When a zinc dopant on an aluminum site in rhombohedral AlLaO3 in R-3c (most stable geometry for each charge state) is calculated with hybrid DFT (HSE06) (remark: rough, as the host's stress is far from linear; not checked against measurements), the change in formation energy at a hydrostatic volume change of -1.5% (charge -1, Fermi level at the valence band top) is 183 meV, the change in formation energy at a hydrostatic volume change of +1.5% (charge -1, Fermi level at the valence band top) is -179 meV, the change in formation energy at +2% biaxial strain in the (001) plane (charge -1, Fermi level at the valence band top) is -505 meV, the change in formation energy at -1% strain under uniaxial stress along [100] in the most favourable orientation (charge -1, Fermi level at the valence band top) is -39 meV and the change in formation energy at +1% strain under uniaxial stress along [100] in the most favourable orientation (charge -1, Fermi level at the valence band top) is -85 meV.
When an aluminum dopant on a silicon site next to a beryllium dopant on a silicon site in 4H-SiC (most stable geometry for each charge state) is calculated with hybrid DFT (HSE06) (remark: the spin is unsure; not checked against measurements), the change in formation energy at a hydrostatic volume change of -1.5% (charge 0) is 64 meV, the change in formation energy at a hydrostatic volume change of +1.5% (charge 0) is -72 meV, the change in formation energy at -2% biaxial strain in the (001) plane (charge 0) is 4 meV, the change in formation energy at +2% biaxial strain in the (001) plane (charge 0) is -223 meV, the change in formation energy at -1% strain under uniaxial stress along [100] in the most favourable orientation (charge 0) is -17 meV and the change in formation energy at +1% strain under uniaxial stress along [100] in the most favourable orientation (charge 0) is -63 meV.
When a substitutional germanium impurity next to a substitutional magnesium impurity in diamond (C) (most stable geometry for each charge state) is calculated with hybrid DFT (HSE06), the change in formation energy at a hydrostatic volume change of -1.5% (charge -1, Fermi level at the valence band top) is 843 meV, the change in formation energy at a hydrostatic volume change of +1.5% (charge -1, Fermi level at the valence band top) is -828 meV, the change in formation energy at -2% biaxial strain in the (001) plane in the most favourable orientation (charge -1, Fermi level at the valence band top) is 1670 meV, the change in formation energy at +2% biaxial strain in the (001) plane in the most favourable orientation (charge -1, Fermi level at the valence band top) is -2284 meV, the change in formation energy at -1% strain under uniaxial stress along [110] in the most favourable orientation (charge -1, Fermi level at the valence band top) is 262 meV and the change in formation energy at +1% strain under uniaxial stress along [110] in the most favourable orientation (charge -1, Fermi level at the valence band top) is -634 meV.
When F on Te's site next to a vacancy of Cd in zinc-blende CdTe in F-43m (in its lowest form at each charge) is calculated with hybrid DFT (HSE06) (remark: not checked against measurements), the change in formation energy at a hydrostatic volume change of -1.5% (charge +1, Fermi level at the valence band top) is -19 meV, the change in formation energy at a hydrostatic volume change of +1.5% (charge +1, Fermi level at the valence band top) is -8 meV, the change in formation energy at -2% biaxial strain in the (001) plane in the most favourable orientation (charge +1, Fermi level at the valence band top) is -138 meV, the change in formation energy at +2% biaxial strain in the (001) plane in the most favourable orientation (charge +1, Fermi level at the valence band top) is -8 meV, the change in formation energy at -1% strain under uniaxial stress along [110] in the most favourable orientation (charge +1, Fermi level at the valence band top) is -41 meV and the change in formation energy at +1% strain under uniaxial stress along [110] in the most favourable orientation (charge +1, Fermi level at the valence band top) is -4 meV.